{"formula": "amorphous Al2O3 with 7.2 OH per nm²", "case": "reaction MoOF4 → MoOF3* + F* at a full inhibitor layer of aniline (bound by aniline + OH* → C6H6N* + H2O; 4.5 per nm²), 1.11 nm² cell, gas at 10 Pa", "xc": "transition-state theory on HSE06-D3(BJ)//r2SCAN+rVV10", "remark": "not checked against measurements; from a constrained structure, not a true saddle; one patch of a glass that a learned potential made; the slab has a lower form; the top may be a constrained point on the way into the layer; with estimated vibrations", "log10 of the first-order rate constant for reaction of the adsorbed species, in s⁻¹, at 400 °C": 3.1}
{"formula": "bare W(110)", "case": "tris(dimethylamino)silane adsorbed on a full inhibitor layer of aniline (bound by aniline → C6H6N* + ½ H2; 2.0 per nm²), less one molecule per cell,, 1.48 nm² cell, gas at 10 Pa", "xc": "transition-state theory on r2SCAN+rVV10", "remark": "not checked against measurements; with estimated vibrations", "log10(equilibrium coverage) of the molecularly adsorbed species at 250 °C, as a fraction of sites and with reactions neglected": -0.4}
{"formula": "NiAl", "sg": "Pm-3m", "case": "free-standing 3.04 nm thick (110) film, 15 atomic layers, with 8.6 H atoms/nm² adsorbed in an ordered layer on the top face, 300 K, current along [001], by projection on atomic spheres", "xc": "r²SCAN", "layer-resolved ballistic conductance fraction (layer 6 from the top, mixed Al–Ni plane) [%]": 6.7, "layer-resolved ballistic conductance fraction (layer 7 from the top, mixed Al–Ni plane) [%]": 6.6, "layer-resolved ballistic conductance fraction (layer 8 from the top, mixed Al–Ni plane) [%]": 6.7, "layer-resolved ballistic conductance fraction (layer 9 from the top, mixed Al–Ni plane) [%]": 6.8, "layer-resolved ballistic conductance fraction (layer 10 from the top, mixed Al–Ni plane) [%]": 6.7, "layer-resolved ballistic conductance fraction (layer 11 from the top, mixed Al–Ni plane) [%]": 6.3}
{"formula": "bixbyite Sc2O3", "case": "point defect Hf_Sc, on the 24d site with 6 O neighbours at a mean 2.12 Å, with the pure elements as reservoirs", "xc": "rev-vdW-DF2 with HSE06 band edges", "remark": "not checked against measurements", "E_form (E_F at midgap) [eV]": -0.27, "favored charge state for the Fermi level at the gap center [e]": 1}
{"formula": "a-InZnO (In:Zn = 1:1)", "case": "O atom (neighbours Zn at 1.94 Å (which has 4 O), In at 2.05 Å (4 O), In at 2.15 Å (6 O), Zn at 2.42 Å (5 O); 2.96 Å from the defect) at an O vacancy (charge +1; the missing O was bonded to 3 In; nearest metals In at 2.2 Å, In at 2.2 Å, In at 2.4 Å, Zn at 3.2 Å and Zn at 3.4 Å)", "xc": "HSE06 on r2SCAN geometries", "remark": "a learned potential made the glass; it may ionize in a larger cell; this form is never the stable one in HSE06", "s-like net spin within the atom's PAW radius [electrons]": 0.007, "p-orbital spin population in the atom's PAW sphere [electrons]": 0.046}
{"formula": "amorphous SiO2 with a surface OH concentration of 4.1 × 10¹⁴ cm⁻²", "case": "etch step (*O)3Si(OH) + HF(g) → (*O)3SiF + H2O(g) (HF replacing OH), at a site where one Si atom starts bonded to O at 1.59, O at 1.61, O at 1.64, O at 1.65 Å, 1.45 nm² cell", "xc": "RPBE//r2SCAN+rVV10", "remark": "r2SCAN+rVV10 missed its lab check on barriers; a lower path may exist; one patch of a glass that a learned potential made; one site of one small amorphous model; the surface is metastable, as it has a lower form", "intrinsic barrier from the adsorbed state [eV]": 1.52, "TS energy relative to separated reactants [eV]": 1.09, "E_a,rev (from the adsorbed products) [eV]": 1.53}
{"formula": "perovskite superlattice with SrTiO3 and CaHfO3 layered parallel to the (001) plane", "case": "1 and 1 cation planes in turn, stress-free, space group Pc, pseudocubic axes a ≤ b", "xc": "PBEsol", "remark": "not checked against measurements", "lattice parameter a [angstrom]": 3.957, "b-axis length [angstrom]": 3.957, "lattice parameter c [angstrom]": 3.932, "formula-unit volume [Å3]": 61.55, "⟨B–X–B⟩ angle (B = octahedral cation, X = bridging anion) [deg]": 155.0, "greatest deviation of any interaxial angle from 90° [deg]": 0.7}
{"formula": "amorphous In-Ga-Zn oxide (In:Ga:Zn = 2:1:2)", "case": "O atom (bonded to 2 In and 2 Zn; 3.04 Å from the defect) at an O vacancy (charge +2; the missing O was bonded to 2 In and 1 Zn; nearest metals In at 2.3 Å, In at 2.4 Å, Zn at 2.8 Å, In at 2.8 Å and In at 3.1 Å)", "xc": "r²SCAN", "remark": "not checked against measurements; a learned potential made the glass; without the cell's charged background, about 0.2 eV higher per unit of positive charge; with the core hole its sign may differ", "O 1s XPS binding energy shift (initial-state approximation) referenced to the mean of all O sites in the defect-free film [eV]": 0.10, "initial-state chemical shift of the O 1s XPS binding energy from the same atom's defect-free value [eV]": -0.05}
{"formula": "NHN adsorbed on Hf/N-terminated HfN(100)", "xc": "RPBE//rev-vdW-DF2", "remark": "the same calculation in rev-vdW-DF2 missed its lab check; the program warned about an electronic state", "ΔE_form (ref. NH3(g) and H2(g)) [eV]": 1.47}
{"formula": "two-atom system of uncharged S and Hg in free space", "case": "lowest electronic state found, head-on collision, by centre-of-mass energy", "xc": "scalar-relativistic MP2", "remark": "not checked against measurements; less sure, as one determinant describes the pair poorly", "minimum internuclear distance at a collision energy of 1000 eV [angstrom]": 0.605}
{"formula": "amorphous InGaZnO4 (a-InGaZnO4)", "case": "O atom (bonded to 1 In, 1 Ga and 1 Zn; 3.63 Å from the defect) at interstitial H (charge -1; as a hydroxyl; nearest metals Zn at 2.4 Å, Zn at 2.4 Å, Zn at 2.4 Å, Zn at 2.9 Å and Zn at 3.0 Å)", "xc": "r²SCAN", "remark": "not checked against measurements; a learned potential made the glass; metals trap two of the electrons, and in HSE06 such forms are almost never as stable as charge +1; includes a lasting rearrangement of the glass; without the cell's charged background, about 0.2 eV higher per unit of positive charge; with the core hole its sign may differ", "O 1s XPS binding energy shift (initial-state approximation) referenced to the mean of all O sites in the defect-free film [eV]": -0.96, "initial-state chemical shift of the O 1s XPS binding energy from the same atom's defect-free value [eV]": -0.39}
{"formula": "Rh(CCHCHCHCH)(C2H4)2 (with cyclic CCHCHCHCH) adsorbed on the Rh(211) slab", "xc": "r2SCAN+rVV10//rev-vdW-DF2", "remark": "the same calculation in rev-vdW-DF2 missed its lab check; the slab's lower magnetic state isn't used", "ΔE_f (vs. Rh(s), CH4(g), H2(g)) [eV]": 7.14}
{"formula": "polar orthorhombic (Pca21) ZrO2 with Sr on 3.12% of the cation sites and compensating vacancies on 1.56% of the O sites", "case": "stress-free, one quasi-random Zr31SrO63 cell, single domain, axis 1 the long one and 3 along the polarization as counted from fluorite", "xc": "r2SCAN+rVV10", "remark": "not checked against measurements", "e33 piezoelectric coefficient [C/m²]": -1.60, "e31 piezoelectric coefficient [C/m²]": -1.49, "e32 piezoelectric coefficient [C/m²]": -1.98, "e15 piezoelectric coefficient [C/m²]": -0.25, "e24 piezoelectric coefficient [C/m²]": 0.65}
{"formula": "MoN", "sg": "Pnma, #62", "case": "solute Cu atoms, rich limits set by the pure elements or spontaneous vacancies, ignoring other compounds", "xc": "RPBE on r2SCAN geometries", "remark": "the same calculation in r2SCAN missed its lab check; the perfect host can distort, which makes this less sure; this route is in doubt", "activation energy for Mo-vacancy-mediated diffusion at equilibrium under Mo-rich conditions, referenced to the most stable site [eV]": 2.79, "equilibrium activation energy Q for diffusion via Mo vacancies in the N-rich limit, measured from its lowest-energy site [eV]": 2.35}
{"formula": "Si0.5Ge0.5(100)-(2×1), with one Cl on each dimer atom", "case": "recoil ejection of SiCl from the surface, kick along the outward normal to the group SiCl as a whole, which has 1 Si-Si and 2 Si-Ge bonds to the surface and whose Si lies 2.05 Å below the highest atom, 1.22 nm² cell at 0 K, one trajectory after a recoil of 7.958 eV", "xc": "r2SCAN molecular dynamics", "E_kin,⊥(SiCl) at t = 12.23 fs [eV]": 6.79, "E_kin,⊥(SiCl) at t = 23.89 fs [eV]": 4.80, "E_kin,⊥(SiCl) at t = 37.22 fs [eV]": 3.12, "E_kin,⊥(SiCl) at t = 57.04 fs [eV]": 2.14, "E_kin,⊥(SiCl) at t = 74.9 fs [eV]": 1.71, "E_kin,⊥(SiCl) at t = 99.19 fs [eV]": 1.31}
{"formula": "gaseous RuHF", "case": "name: fluorohydridoruthenium", "xc": "ωB97M-V//ωB97X-D3(BJ)", "remark": "a ground state's spin is unsure", "positive-ion energy change on relaxing from the neutral's geometry [eV]": -1.13, "anion relaxation energy (E_relaxed − E_neutral geometry) [eV]": -0.13}
{"formula": "ZrO2", "sg": "Pca21", "case": "Li on Zr's site", "xc": "r²SCAN", "remark": "this charge state isn't settled", "closest lithium–oxygen distance, charge state +2 [angstrom]": 1.90, "off-center displacement of Li (charge state +2) [angstrom]": 0.63}
{"formula": "gas-phase dissociative ionization e⁻ + phenol → OPh⁺ + H + 2 e⁻", "xc": "PBE0-D3(BJ)//ωB97X-D3(BJ)", "0 K thermochemical limit for the reaction [eV]": 12.26}
{"formula": "TS2 for In–O bond cleavage in In(OH)2(H2O)-OIn(OH)2(H2O) (In2O3 cluster model) by aqueous HF2⁻", "case": "3 further explicit waters, etchant at 1 mol/L, a path on which the metal first binds the new group; at this point: In-F forms", "xc": "B3LYP-D4/C-PCM", "length of the In–O bond to the leaving group [angstrom]": 2.149, "abs(ν_imag) [1/cm]": 91, "d(In–F) of the forming bond [angstrom]": 2.876, "angle between the incoming and leaving groups at the reaction center [deg]": 61}
{"formula": "diamond cubic Si", "sg": "Fd-3m, #227", "case": "Pt_Si-B_Si, charge 0, spin 1/2, about C3v symmetry, nucleus: Pt with 1 B at 2.16 Å and 3 Si at 2.38 Å, part of the defect, 2.16 Å from the atom with the most spin", "xc": "HSE06", "remark": "transition-metal guests' couplings missed their lab check", "average of the three principal values of the ¹⁹⁵Pt hyperfine tensor [MHz]": 1438, "b(¹⁹⁵Pt) (A_∥ = a_iso + 2b) [MHz]": 268}
{"formula": "bare monoclinic HfO2(-111)", "case": "ordered monolayer of the phosphonic acid C11H25O3P (R-PO(OH)2 → RPO3H* + H*, R = undecyl, H* on a surface anion), 4.58 molecules per nm², 2 per cell", "xc": "r2SCAN+rVV10 on rev-vdW-DF2 geometries", "remark": "this kind of calculation missed its lab check; such changes were mostly too negative; a proton has passed between the heads, so the equation gives their average form", "work function shift relative to the uncoated surface, from the vacuum potential step in the absence of band bending [eV]": -1.28}
{"formula": "Nb(110) at a terrace loading of 0.8 F/nm²", "case": "etch step *NbO + *F → NbOF(g) (the Nb is an adatom, and takes F from the terrace), 1.23 nm² cell", "xc": "r2SCAN+rVV10", "remark": "not checked against measurements; the open-shell product is less sure", "reaction energy to the separated products [eV]": 5.44, "E_des(product) [eV]": 5.17, "desorption energy of the gas-phase product from its most stable adsorbed configuration found [eV]": 5.59}
{"formula": "cerium-doped HfO2, monoclinic P21/c polymorph, 6.25% cation-site doping", "case": "clamped to the polar phase's (111) plane at +3% biaxial strain, in its own lowest orientation, one quasi-random Hf30Ce2O64 cell", "xc": "PBEsol", "remark": "not checked against measurements", "ΔE vs. polar Pca21 film [meV per formula unit]": -49.2}
{"formula": "aqueous [Al(C3H5O3)(H2O)4]²⁺", "case": "octahedral, singlet, ligand bound by 1 alcohol OH and 1 carboxyl O, protonated at coordinated alcohol O; ligand, in any protonation state: L-lactate", "xc": "ωB97M-V/SMD//B3LYP-D4 with no outer waters", "HOMO energy [eV]": -10.665, "LUMO level (possibly a diffuse orbital) [eV]": 0.323, "continuum solvation free energy ΔG_solv [kJ mol⁻¹]": -1058.6, "dipole moment μ about the centre of mass [D]": 23.64}